DFT results

[PET-MAD-S 1.6 (machine-learned potential)] Au₄Pd₃Sc₂ (C2/m, monoclinic): formation energy = -0.71 eV per atom
[DFT (PBEsol)] CoTi₂Sb (P2₁/m, monoclinic): elastic Debye temperature = 368.7 K